## Ti2NiPd3Si2Ge2 (C2)
MS-PBEl results
remark: doubtful: it includes the strain energy of another functional's geometry
mixing energy relative to TiNi2SiGe and TiPd2SiGe in the I4mm structure: 7.877 meV atom⁻¹